Simulation summary

1. melt-quenched amorphous Al0.57Ge0.31Y0.12O1.66: DFT (r2SCAN) (remark: a learned potential made the glass) total dielectric constant (electronic + ionic) 9.131
2. melt-quenched amorphous Al0.64Zn0.29Ca0.07O1.32: DFT (r2SCAN) (remark: a learned potential made the glass) total dielectric constant (electronic + ionic) 10.044
3. amorphous Si60La18Al12Ti10 oxide: DFT (r2SCAN) (remark: a learned potential made the glass) total dielectric constant (electronic + ionic) 8.393
4. melt-quenched amorphous In0.43Al0.28Sn0.21Zn0.08O1.57: DFT (r2SCAN) (remark: a learned potential made the glass) total dielectric constant (electronic + ionic) 13.016
5. amorphous Si74Al19Sr7 oxynitride with 43% N: DFT (r2SCAN) (remark: a learned potential made the glass) total dielectric constant (electronic + ionic) 7.586
6. amorphous Al66Hf24Y10 oxide: DFT (r2SCAN) (remark: a learned potential made the glass) total dielectric constant (electronic + ionic) 11.217
7. melt-quenched amorphous Hf0.56Zr0.3La0.09Si0.05O1.96: DFT (r2SCAN) (remark: a learned potential made the glass) total dielectric constant (electronic + ionic) 19.282
8. melt-quenched amorphous ZnInGaOx (Zn:In:Ga = 59:33:8): DFT (r2SCAN) (remark: a learned potential made the glass) total dielectric constant (electronic + ionic) 14.291
9. melt-quenched amorphous hafnium lanthanum zirconium oxynitride (Hf0.5La0.29Zr0.21O1.419N0.291): DFT (r2SCAN) (remark: a learned potential made the glass) total dielectric constant (electronic + ionic) 23.501
10. melt-quenched amorphous Se0.49Ge0.28S0.23: DFT (r2SCAN) (remark: a learned potential made the glass) total dielectric constant (electronic + ionic) 7.458
11. amorphous Si70Al22Ba8 oxynitride with 44% N: DFT (r2SCAN) (remark: a learned potential made the glass) total dielectric constant (electronic + ionic) 7.977
12. amorphous Ge28As27Te26S19: DFT (r2SCAN) (remark: a learned potential made the glass) total dielectric constant (electronic + ionic) 15.583
13. melt-quenched amorphous Te0.62Sb0.28Ga0.1: DFT (r2SCAN) (remark: a learned potential made the glass) total dielectric constant (electronic + ionic) 42.015
14. amorphous Ge21.5Al11.6Ti2.1O64.7: DFT (r2SCAN) (remark: a learned potential made the glass) total dielectric constant (electronic + ionic) 8.186
15. melt-quenched amorphous Se0.83Ge0.12As0.05: DFT (r2SCAN) (remark: a learned potential made the glass) total dielectric constant (electronic + ionic) 8.265
16. melt-quenched amorphous Hf0.56La0.44O1.78: DFT (r2SCAN) (remark: a learned potential made the glass) total dielectric constant (electronic + ionic) 22.647